Computed values

Calculations on PtAuAg2 (P4mm) with DFT (r2SCAN) yield an electron-phonon resistivity at 300 K of 4 μΩ·cm.

With DFT (PBEsol), we obtain for La3Sb2Te (P-3m1) (on the lattice of Y3Sb2Te) an electron-phonon resistivity at 300 K of 19 μΩ·cm.

Calculations on Ti2WAl3 (Cmmm) with DFT (r2SCAN) yield an electron-phonon resistivity at 300 K of 23 μΩ·cm.

Calculations on Ti2O (Pnnm) with DFT (r2SCAN) yield an electron-phonon resistivity at 300 K of 26 μΩ·cm.